{"formula": "GaSr₂", "sg": "I4/mmm", "xc": "r2SCAN+rVV10", "centroid of the occupied Ga 4s PDOS (EF = 0) [eV]": -5.76}
{"formula": "Au₂CsPuSb₂", "sg": "P3̄m1", "xc": "r2SCAN+rVV10", "centroid of the occupied Au 5d PDOS (EF = 0) [eV]": -4.91, "electron occupation of the 5s subshell per antimony atom": 1.6, "centroid of the occupied Sb 5s PDOS (EF = 0) [eV]": -9.37, "electron occupation of the 5p subshell per antimony atom": 3.8, "centroid of the occupied Sb 5p PDOS (EF = 0) [eV]": -2.57}